First-principles data

rev-vdW-DF2//r²SCAN+rVV10 gives the reaction Ru(acac)3 → C15H20O6Ru* + H* (by C-H scission; Ru(acac)3 = tris(acetylacetonato)ruthenium) on bare Cu(111) (1.48 nm² cell) (remark: r2SCAN+rVV10 missed its lab check on barriers; a lower, reacted state exists) an activation barrier (from the adsorbed state) of 0.82 eV.
optB88-vdW//r²SCAN+rVV10 predicts that the reaction MoO2Br2 → MoOBr2* + O* on bare cubic-phase TaN(100) with a distortion (cell footprint 1.54 nm²) (remark: r2SCAN+rVV10 missed its lab check on barriers; a higher saddle may lie on the way; its electronic state is in doubt; other bonds change too; the ideal slab's distortion is peculiar to this cell; the saddle may be that of another motion) has an activation barrier (from the adsorbed state) of 1.08 eV and a transition-state energy (relative to the separated reactants) of -4.89 eV.
optB88-vdW//r²SCAN+rVV10 predicts that the reaction Si-H* + Si3H8 → Si-SiH2(SiH3)* + SiH4 on (110)-oriented silicon terminated with one hydrogen per topmost surface atom (cell footprint 1.25 nm²) (remark: r2SCAN+rVV10 missed its lab check on barriers) has an activation barrier (from the adsorbed state) of 2.51 eV and a transition-state energy (relative to the separated reactants) of 2.02 eV.
ωB97M-V//r²SCAN+rVV10 gives the reaction Ru(C6H6)(chd·H)* + H2 → Ru(chd·H)(H2)* + C6H6 (with the co-reactant's H-H bond parted) on amorphous HfO$_2$ with 6.7 OH per nm² after the reaction O-H* + Ru(C$_6$H$_6$)(chd) → O-Ru(C$_6$H$_6$)(chd·H)* (cell footprint 1.19 nm²) (remark: not checked against measurements; a lower path may exist; a structure isn't fully relaxed; one patch of a glass that a learned potential made; the saddle may be that of another motion) an activation barrier (from the adsorbed state) of 1.56 eV and a transition-state energy (relative to the separated reactants) of 1.42 eV.
rev-vdW-DF2//r²SCAN+rVV10 gives the reaction Ru(EtCp)(C7H8)* + H2 → RuH(C7H8)* + EtCpH on wurtzite CoO(0001) with 5.7 bridging OH per nm² (a model of cobalt's native oxide), carrying the product of Ru(EtCp)2 → C14H17Ru* + H* (by C-H scission, and then H2O leaves to the gas, taking the surface's OH with it) (cell footprint 1.40 nm²) (remark: not checked against measurements; a higher saddle may lie on the way; a lower path may exist; a spin crossing wasn't calculated; the precursor's own reaction is doubtful; this method nearly closes the oxide's gap) an activation barrier (from the adsorbed state) of 1.37 eV and a transition-state energy (relative to the separated reactants) of 1.27 eV.
HSE06-D3(BJ)//r²SCAN+rVV10 gives the reaction RuCp2 → Ru(C5H5)* + C5H5* (opening one of the surface's Si-O bonds; RuCp2 = bis(cyclopentadienyl)ruthenium) on dried non-crystalline SiO$_2$ featuring exposed, strained Si sites and free OH groups at an areal density of 1.4 nm⁻² (cell footprint 1.45 nm²) (remark: r2SCAN+rVV10 missed its lab check on barriers; an unconfirmed saddle; one patch of a glass that a learned potential made; the slab has a lower form) an activation barrier (from the adsorbed state) of 1.24 eV and a transition-state energy (relative to the separated reactants) of 0.35 eV.
optB88-vdW//r²SCAN+rVV10 predicts that the reaction SiMe2(C2H4CF3)(NMe2) → SiMe2(C2H4CF3)* + NMe2* (SiMe2(C2H4CF3)(NMe2) = (dimethylamino)dimethyl(3,3,3-trifluoropropyl)silane) on clean (100)-oriented TiN surface (cell footprint 1.16 nm²) (remark: r2SCAN+rVV10 missed its lab check on barriers) has an activation barrier (from the adsorbed state) of 1.29 eV and a transition-state energy (relative to the separated reactants) of -0.08 eV.
optB88-vdW//r²SCAN+rVV10 predicts that the reaction Ge2H6 → GeH3* + GeH3* on bare Ge(100), with buckled dimers (p(2×2)) (1.28 nm² cell) (remark: r2SCAN+rVV10 missed its lab check on barriers; a lower path may exist; an approximate top, which may be no true saddle) has an activation barrier (from the adsorbed state) of 0.59 eV and a transition-state energy (relative to the separated reactants) of -0.01 eV.